DFT results

orthorhombic Ca₃Ag₂Zn₉ (Immm, #71) was studied in DFT-r2SCAN, where its color coordinate L* equals 88, its CIELAB a* equals 1, its yellowness (b*) equals 5 and its CIELAB chroma C* equals 5. Within r2SCAN+rVV10, BaAgSnTe3 (P21/m) is found to have a total DOS at the Fermi energy calculated with SOC of 0.39 per eV per atom. Within DFT-r2SCAN, monoclinic Zn₄Al₃ (C2/m, #12) is found to have a reflectance (λ = 450 nm) of 85 %, a reflectance (λ = 550 nm) of 84 %, a reflectance (λ = 633 nm) of 84 % and a reflectance (λ = 650 nm) of 83 %. monoclinic Li₅AmO₆ (C2/m, #12) was studied in DFT-r2SCAN, where its magnetisation μ_0M equals 0.21 T. Within DFT-r2SCAN, orthorhombic Ba₃Ag₉Ga₂ (Immm, #71) is found to have a real permittivity ε′ at 633 nm of -10 and an optical dielectric constant (imaginary part, 633 nm) of 14. orthorhombic Ca₃Pd₂Ge₃ (Cmcm, #63) was studied in DFT-r2SCAN, where its zz component of the Pd electric-field-gradient tensor in its principal axis system equals 5.74 ×10²¹ V/m², its EFG asymmetry parameter η at the Pd site equals 0.56, its Pd NQCC (absolute value) equals 91.6 MHz and its frequency of the uppermost Pd NQR line equals 26.1 MHz. Within DFT-r2SCAN, PtInGa (Pnma) is found to have a ρλ along the worst axis of 10.4 ×10⁻¹⁶ Ω m². tetragonal UIrSi₃ (I4mm, #107) was studied in DFT-r2SCAN, where its mean Bader basin volume V_Bader of U equals 20.2 Å3, its mean Bader basin volume V_Bader of Ir equals 24.4 Å3 and its mean Bader basin volume V_Bader of Si equals 13.7 Å3. tetragonal Ni₆RuPt (P4/mmm, #123) was studied in r2SCAN+SOC, where its magnetic anisotropy constant K equals 2.82 MJ/m³, its magnetocrystalline energy equals 0.24 meV per magnetic atom, its magnetic anisotropy field H_K equals 7.9 T, its magnetic hardness parameter κ equals 2.09, its theoretical maximum energy product equals 162 kJ/m³ and its μ₀M_spin equals 0.90 T. orthorhombic YAuSe₂ (Pmn2₁, #31) was studied in r2SCAN+rVV10 shifted to the HSE06 gap, where its calculated excess of the optical onset over the energy gap equals 0.34 eV, its photon energy hν at the 10 per micron onset of direct absorption equals 2.63 eV, its α_direct at λ = 589 nm equals 0.00 per μm and its theoretical maximum power conversion efficiency of a 0.5 μm thick solar cell from direct absorption equals 15.5 %. Within r2SCAN+rVV10, cubic Np₃Te₄ (I4̄3d, #220) is found to have a normalized first moment of the occupied Te 5p projected density of states about E_F of -3.91 eV. Within DFT-r2SCAN, monoclinic Sr₂Ca₃Pt₄ (P2₁/c, #14) is found to have an unscreened plasma frequency of 2.32 eV, a Fermi velocity v_F (rms) of 3.80 ×10⁵ m/s, a λ × ρ_0 of 37.6 ×10⁻¹⁶ Ω m², a plasma frequency along the direction where it is lowest of 2.15 eV, a maximum Drude plasma frequency of 2.61 eV and a product of resistivity and electron mean free path along the most favourable axis of 30.0 ×10⁻¹⁶ Ω m². trigonal Sr₂Rh₁₂P₇ (P3̄, #147) was studied in DFT-r2SCAN, where its E_f equals -0.90 eV per atom. Within DFT-r2SCAN, hexagonal HfSe (P6̄m2, #187) is found to have a reflectance (λ = 450 nm) of 43 %, a reflectance (λ = 550 nm) of 46 %, a reflectance (λ = 633 nm) of 49 % and a reflectance (λ = 650 nm) of 50 %. Within DFT-r2SCAN, KEuFeH6 (F-43m) is found to have a mean net atomic charge of K from Bader analysis of 0.76 e, a mean net atomic charge of Eu from Bader analysis of 1.59 e, a mean net atomic charge of Fe from Bader analysis of 0.62 e and a mean net atomic charge of H from Bader analysis of -0.50 e. Within DFT-r2SCAN, orthorhombic V₁₃Rh₃ (Amm2, #38) is found to have an orbital-resolved DOS at E_F for V 3d (eV⁻¹ per V atom) of 0.63 and an orbital-resolved DOS at E_F for Rh 4d (eV⁻¹ per Rh atom) of 0.36.